Simulation summary

Formula & Space group & Case & Method & Result \\
\hline
LuSe2 & P4/nmm & - & hybrid DFT (HSE06) & density of states within about 0.4 eV of the Fermi level 0.115 states/eV per atom \\
Fe3Co4Cu & P4/mmm & - & DFT (LDA) & net magnetic moment 1.74 μB/atom \\
LiCoIrSi & R-3m & superlattice with a 2 + 2 repeat & SevenNet-0 (machine-learned potential) & formation energy -0.53 eV/atom \\
K2AgF5 & P4/mmm & - & DFT (LDA) & density of states within about 0.4 eV of the Fermi level 0.432 states/eV per atom \\
TiCoPdIn & P4/nmm & - & DFT (r2SCAN) & net magnetic moment 0.20 μB/atom \\
MgGeSbAs & P-4 & superlattice with a 2 + 2 repeat & PET-MAD-S 1.6 (machine-learned potential) & volume 27.9 Å³/atom \\
ordered Sn0.5Ge0.5S0.25Se0.75 & Pm & superlattice with a 4 + 4 repeat & rev-vdW-DF2 & mean electron effective mass 0.22 m_e \\
Hf2RhAu3 & P4mm & - & DFT (PBEsol) & formation energy -0.70 eV/atom \\